Computed values

Within r2SCAN on r2SCAN+rVV10 geometries, an Al atom (bonded to O and 2 C, and to F of the surface) of intact adsorbed AlMe2(OiPr) on monoclinic HfO₂ (1̄11) surface after fluorination (18.3 × 10¹⁴ F atoms/cm²) (coverage 0.76 per nm²) (remark: the surface is metastable, as it has a lower form; a bond of the surface opens) is found to have a Bader effective charge of aluminum in the ground state of 2.35 e, a Bader charge of Al with the core hole (hole charge included) of 2.54 e and a change in adsorbate Bader electron population from the ground state to the core-hole state (overestimates electron transfer) of 0.15.
The etch step (*O)3Si(OH) + HF(g) + NH3(g) → (*O)3SiF + H2O(g) + NH3(g) (HF replacing OH, with NH3 as the proton's relay) on amorphous SiO₂ surface with 1.4 free OH/nm² (at the Si that starts bonded to O at 1.62, O at 1.64, O at 1.64 and O at 1.66 Å, whose 1.62 Å bond breaks, 1.45 nm² cell) was studied in HSE06-D3(BJ)//r2SCAN+rVV10 (remark: not checked against measurements; one patch of a glass that a learned potential made; one site of one small amorphous model; the surface is metastable, as it has a lower form), where its E(slab with both reactants co-adsorbed) − E(slab) − ΣE(isolated molecules) equals -2.05 eV.
Li interstitial at the Ga-core Lomer dislocation in gallium monophosphide (F4̄3m, no. 216) (Burgers vector 1/2⟨110⟩, line along ⟨110⟩, glide plane (001), core structure: 5/7 ring, one defect per 15.4 Å of line) was studied in r2SCAN meta-GGA (remark: the crystal between the cell's cores is strongly sheared), where its nearest-neighbour distance of Li in the bulk, charge state +1 equals 2.39 Å and its Lowdin charge of Li, bulk defect in charge state +1 equals 0.77 e.
Within HSE06 on r2SCAN geometries, an O atom (bonded to 1 In, 1 Ga and 2 Zn at 1.90 to 2.17 Å) in amorphous In-Ga-Zn-O (In:Ga:Zn = 1:1:4) (defect-free, quenched sample 6) (remark: such values missed their lab check; a learned potential made the glass) is found to have a ¹⁷O QCC (C_Q) of 3.80 MHz.